DFT results

[r²SCAN] orthorhombic Ag₂InGe (space group Pmma, #51): D_calc = 8.21 g/cm3, formation energy with respect to competing phases = 103 meV per atom, E_coh = 2.94 eV/atom, density of states at the Fermi level = 0.24 per eV per atom
[r²SCAN] tetragonal SrRu₂SiBi₂ (space group P4/nmm, #129) (remark: the magnetic order is undecided): maximum atomic magnetic moment μ_max = 0.09 μB, saturation magnetization = 0.02 T, absolute spin polarisation at the Fermi level = 31 %, ferromagnetic stabilization energy relative to the lowest competing magnetic order = 0.0 meV per magnetic atom
[r2SCAN+rVV10] LaMgInTe4 (space group I-4): D_calc = 5.59 g/cm3, formation energy with respect to competing phases = 101 meV per atom, E_coh = 3.70 eV/atom
[r2SCAN+U] tetragonal copper metaborate (space group I4₁/amd, #141): E_f = -2.04 eV/atom
[r2SCAN+U] triclinic TiNb₂O₄ (space group P1, #1): maximum atomic magnetic moment μ_max = 1.12 μB, saturation magnetization = 0.00 T
[r2SCAN+rVV10] orthorhombic MnRu₂Se₅ (space group Cmc2₁, #36): E_f = -0.59 eV/atom
[r2SCAN+U+rVV10] monoclinic Fe₂Cr₂O₉ (space group C2/m, #12): D_calc = 3.08 g/cm3, formation energy with respect to competing phases = 90 meV per atom
[r2SCAN+rVV10] orthorhombic CsNdHgTe₃ (space group Cmcm, #63), (041) face: surface energy σ = 0.37 J m⁻²
[LAK] Zn3Al2Si3P8 (space group I-43m): average volume per atom = 19.9 Å³ per atom
[r²SCAN] Ti3N3Te (space group P4/mmm), no spin: G = 99.2 GPa, E = 244 GPa
[r²SCAN] monoclinic NaNi₄O₈ (space group C2/m, #12): G = 67 GPa, E = 174 GPa
[rev-vdW-DF2] rhombohedral B₆C₂F₁₂ (space group R3̄, #148): D_calc = 2.08 g/cm3, formation energy with respect to competing phases = 38 meV per atom